Formula  Space group  System  Method  Remark  Formation energy [eV]
MgSn3Zn2O6  Pmm2  neutral Mg self-interstitial, 24 atoms per supercell, pure elements as reference  vdW-DF-cx  doubtful: it includes the strain energy of another functional's geometry  0.28
Ca2Pt3CuGa4  P-4m2  neutral Ca-on-Pt antisite (4-fold site), 30 atoms per supercell, pure elements as reference  HSE  doubtful: it includes the strain energy of another functional's geometry  2.98